Simulation summary

[r2SCAN] SnPd₅P (space group #123): electron phonon coupling lambda = 0.36, three lowest branches share of lambda = 39 %, superconducting temperature = 0.00 K, superconducting temperature anisotropic = 0.18 K, Sommerfeld coefficient with phonon enhancement = 9.8 mJ/(K² mol of formula units), states of both spins at Fermi level = 0.43 per eV per atom
[HSE06 with spin–orbit coupling] GaCaB₃O₇ (space group #67), conduction electrons: Seebeck coefficient at 300 K (doping 1e+18 per cm³) = -425 μV/K, Seebeck coefficient at 300 K (doping 1e+19 per cm³) = -233 μV/K, Seebeck coefficient at 300 K (doping 1e+20 per cm³) = -80 μV/K
[r2SCAN+U] CrFeZnO₄ spinel (space group #74): rms displacement at 298 K (Zn, a) = 0.073 Å, rms displacement at 298 K (Zn, b) = 0.071 Å, rms displacement at 298 K (Zn, c) = 0.072 Å, rms displacement at 298 K (Fe, a) = 0.062 Å, rms displacement at 298 K (Fe, b) = 0.071 Å, rms displacement at 298 K (Fe, c) = 0.067 Å
[r2SCAN+rVV10] h-W₂N₃: nearest neighbours (W–N) = 2.00 Å
[HSE06] CdInSbSe (space group R3m): electronic permittivity = 9.42, refractive index = 3.07, birefringence = 0.171, reflectance below the gap = 0.259, electronic polarisability = 22.3 Å³ per formula unit
[r2SCAN+rVV10 and HSE06] EuCsBr₃ (space group #62): electronic permittivity = 2.92, ionic permittivity = 4.07, refractive index = 1.71, birefringence = 0.011, reflectance below the gap = 0.069, electronic polarisability = 18.2 Å³ per formula unit
[r2SCAN+U and HSE06] V₂BaO₅ (space group #59): highest polar longitudinal frequency = 1006 cm-1
[HSE06] Ga₂BaGeSe₆ (space group #1): electronic permittivity = 6.36, refractive index = 2.52, birefringence = 0.102, reflectance below the gap = 0.187, electronic polarisability = 40.6 Å³ per formula unit